Calculated properties

Formula  Space group  Case  Method  Remark  Result
HfZr  P-6m2  -  SevenNet-l3i5 (machine-learned potential)  without LO-TO splitting  maximum zone-center phonon frequency (no LO-TO splitting) 102 cm⁻¹
Rb2CuNiCl6  P-3m1  -  TM  -  total magnetic moment per atom 0.3 μB per atom
Sn13C  Imm2  -  EV93  -  density of states within about 0.4 eV of the Fermi energy 0.166 states/eV per atom
BeMgO2  I-42d  -  DFT-LDA  -  bulk modulus 168 GPa
MgZnMo2P4  P-3m1  -  LAK  doubtful: it includes the strain energy of another functional's geometry  heat of formation -0.4 eV per atom
Ga4BSbAs4  Imm2  -  DFT (PBEsol)  -  calculated E_gap 0.0 eV
AsTe  Fm-3m  -  r²SCAN+D3(BJ)  -  mean atomic volume 25 Å³/atom
TaCo6Al5  Cmmm  -  vdW-DF2  doubtful: it includes the strain energy of another functional's geometry  heat of formation -0.5 eV per atom
SrCaBi4O8  Cm  -  rev-vdW-DF2  -  electron effective mass 0.47 m_0
Pd3Cu3Sn2  Pmmm  -  r2SCAN meta-GGA  -  heat of formation -0.3 eV per atom
Zr2Ta3Cr  R-3m  +2.4% uniaxial strain along [1-100], other dimensions held  r2SCAN meta-GGA  -  mean nearest-neighbor separation 2.762 Å; shortest Ta nearest-neighbour distance 2.621 Å; longest Ta–neighbour distance in the first coordination sphere 3.266 Å
Sn3Si3C8  R3m  -  MACE-MPA-0 (machine-learned potential)  without LO-TO splitting  maximum zone-center phonon frequency (no LO-TO splitting) 921 cm⁻¹
WCo4Rh4  Cm  -  DFT (PBEsol)  -  total magnetic moment per atom 0.6 μB per atom
Rb2PuO2Cl4  C2/m  -  HSE06 hybrid DFT  -  calculated E_gap 2.8 eV
CaAgZnSi2  C2  -  r²SCAN+SOC  -  mean atomic volume 18 Å³/atom
Sr6Ca6SnSi5  P-6  (0001)-plane biaxial strain: -1.5%  HSE06 hybrid DFT  -  calculated E_gap 0.4 eV
Sb3AsS3  R-3m  -  DFT-LDA  -  density of states within about 0.4 eV of the Fermi energy 0.105 states/eV per atom
Hf2Ni4ZnGa  P-3m1  under uniaxial strain of +1.6% in the [1-100] direction, other dimensions fixed  r2SCAN meta-GGA  -  density of states within about 0.2 eV of the Fermi energy 0.618 states/eV per atom; strain energy 2.612 meV per atom; uniaxial stress σ (positive in tension) 3.938 GPa
Rh4Pt6NiRu  P-1  -  PET-OMat-S (machine-learned potential)  -  arithmetic mean of the Voigt and Reuss shear moduli 95.51 GPa; Young's modulus E in the Hill approximation 253.1 GPa; Poisson's ratio (Voigt–Reuss–Hill average) 0.325; speed of sound (longitudinal, polycrystalline) 4.722 km s⁻¹; speed of sound (shear waves, polycrystal) 2.403 km s⁻¹; ΘD (elastic) 328.2 K
La3ScTi5Ga6  F222  -  MACE-MPA-0 (machine-learned potential)  -  softest optical mode frequency at q = 0 (negative if unstable) 17.44 cm⁻¹
HfZrS2  Pmma  -  SevenNet-l3i5 (machine-learned potential)  -  mean atomic volume 18 Å³/atom
Ta8Co  I4/mmm  -2% biaxial strain in the (001) plane  r2SCAN meta-GGA  -  mean atomic volume 17 Å³/atom
Y4GeBiSe2  Imma  -  optPBE-vdW  -  density of states within about 0.4 eV of the Fermi energy 0.293 states/eV per atom
TaW5Ti  Fmm2  -  HSE06 hybrid DFT  -  density of states within about 0.2 eV of the Fermi energy 0.486 states/eV per atom
CI3F3Si  C2/m  external pressure of 3 GPa  DD-RSH-CAM  -  calculated E_gap 4.8 eV
Zn4SeSTe2  Ama2  -  r²SCANh  doubtful: it includes the strain energy of another functional's geometry  total energy with respect to the I-4-ordered phase 7.996 meV per atom
Pb2SnHg2Te5  R3m  -  N12  doubtful: it includes the strain energy of another functional's geometry  heat of formation -0.2 eV per atom
Zr5Mo2  I4/mmm  -  HSE06 hybrid DFT  -  mean atomic volume 21 Å³/atom
Pb2AlTaO6  P4/mmm  -  DFT (PBEsol)  -  mean atomic volume 12 Å³/atom
RuMo4Ni  P3m1  -  CHGNet 0.3.0 (machine-learned potential)  -  mean atomic volume 15 Å³/atom
Ba3Sn2Ge2  Immm  constrained to the Ba3Ga2Ge2 lattice  AM05  -  density of states within about 0.2 eV of the Fermi energy 0.552 states/eV per atom
Sc3IrO6  R-3  -1% biaxial strain in the (0001) plane  DFT (PBEsol)  -  electron effective mass 2.58 m_0